Calculated properties

DFT (PBE) predicts that B1 ZnO (input structure in space group C2/c) has a mass density of 6.660 g cm⁻³, a mean distance to the closest neighbouring atom of 2.165 Å, an a-axis length of 4.330 Å and a d_min(Zn–any atom) of 2.165 Å. Experiment gives it a density of 6.91 g/cm³ (rock salt) and a = 4.275 Å (rocksalt, high-pressure phase, X-ray diffraction). DFT (PBE) gives Ru3Co in Cmmm a density of electronic states g(E) within roughly 0.2 eV on either side of the Fermi level of 1.413 states/eV per atom, an average v_F of 3.779 10⁵ m/s, an electron spin polarization in an energy window around E_F of -7.76 % and a largest local spin magnetic moment μ_spin of 1.701 μB.